Simulation summary

formula & symmetry & case & theory & remark & substitution energy [eV] \\
\hline
F2 H1 Na1 & R-3m & platinum on the sodium site (Pt_Na), 1 of 8 replaced & PBEsol & - & 7.4 \\
Bi4 Sb2 Te9 & - & lead on the antimony site (Pb_Sb) in a sheet, 1 of 4 replaced & PBEsol & - & 0.1 \\
δ-Pd2Al3 & - & gallium on the aluminum site (Ga_Al) (6-fold site), 1 of 18 replaced & PET-OMAD-S (machine-learned potential) & - & 0.4 \\
Mo-Ir-Cu-Al compound MoIrCuAl6 & Cm & lithium on the copper site (Li_Cu), 1 of 4 replaced & LDA & - & 1.2 \\
IrO2 (iridium oxide) & P42/mnm & antimony on the iridium site (Sb_Ir), 1 of 8 replaced & PBEsol & doubtful & -1.3 \\
rock-salt CaSe & Fm-3m & Pb substituting for Ca, 1 in 16 & LDA & - & 3.4 \\
Mg-Pb compound Mg5Pb & P-62m & zinc on the magnesium site (Zn_Mg) (next to 10 Mg and 2 Pb), 1 of 30 replaced & optB88-vdW & doubtful: it includes the strain energy of another functional's geometry & 0.1 \\
W2MoReSe8 & Pmm2 & P substituting for Se (site 1 of 4), 1 in 16 & PET-OMat-S (machine-learned potential) & doubtful: it includes the strain energy of another functional's geometry & 0.8 \\
Nb1 S2 Se2 W1 & P-6m2 & molybdenum on the tungsten site (Mo_W), 1 of 4 replaced & PET-OMat-S (machine-learned potential) & doubtful: it includes the strain energy of another functional's geometry & -0.2 \\
Li-Ca-Sn compound LiCaSn & P-6m2 & nickel on the lithium site (Ni_Li) (3-fold site), 1 of 12 replaced & r²SCAN & - & 1.3 \\
C54-TiSi2 & - & arsenic on the silicon site (As_Si), +1% biaxial strain in the (001) plane, 1/24 doping & PBE & - & 0.0 \\
TiMoS4 (titanium molybdenum sulfide) & R3m & arsenic on the sulfur site (As_S) (site 2 of 4), 1 of 16 replaced & r²SCAN & doubtful: it includes the strain energy of another functional's geometry & 2.4 \\
2H-SnS2 & - & nitrogen on the sulfur site (N_S), +1.6% biaxial strain in the (0001) plane, 1/18 doping & LDA & doubtful: it includes the strain energy of another functional's geometry & 2.8 \\
Ni-Ru-Cu-Al compound NiRuCuAl & F-43m & palladium on the nickel site (Pd_Ni), 1 of 8 replaced & PBEsol & doubtful: it includes the strain energy of another functional's geometry & 0.1 \\
CsOs2O6 & I41/amd & N substituting for O, 1 in 24 & SevenNet-l3i5 (machine-learned potential) & - & 2.4 \\
InGaTe2 (indium gallium telluride) & R-3m & palladium on the indium site (Pd_In), 1 of 7 replaced & SevenNet-0 (machine-learned potential) & - & 0.0 \\
Hf2 S1 Se3 & P-3m1 & arsenic on the sulfur site (As_S), 1 of 6 replaced & r2SCAN+D3(BJ) & - & 2.9 \\
BiScO3 (bismuth scandium oxide) & R3c & manganese on the scandium site (Mn_Sc), 1 of 6 replaced & PBE & - & 5.0 \\
Cr & Im-3m & molybdenum on a lattice site (Mo_Cr), 1 of 32 replaced & PBE & doubtful & 0.4 \\
WMoO6 (tungsten molybdenum oxide) & P4/nmm & tantalum on the molybdenum site (Ta_Mo), 1 of 4 replaced & PET-OMAD-S (machine-learned potential) & - & -1.8 \\
C2 Si1 Ta1 & P3m1 & bismuth on the silicon site (Bi_Si) (site 3 of 3), 1 of 9 replaced & r²SCAN & doubtful: it includes the strain energy of another functional's geometry & 3.9 \\
Mg3Hg2ZnS6 (magnesium mercury zinc sulfide) & P3m1 & lithium on the mercury site (Li_Hg) (site 1 of 2), 1 of 6 replaced & SevenNet-0 (machine-learned potential) & - & -1.6 \\
WNbSe2Te2 & P3m1 & Bi substituting for Nb, 1 in 4 & optB88-vdW & doubtful: it includes the strain energy of another functional's geometry & 3.2 \\
Ge1 Si1 Ti1 & F222 & arsenic on the silicon site (As_Si), 1 of 12 replaced & MACE-MPA-0 (machine-learned potential) & - & 0.0 \\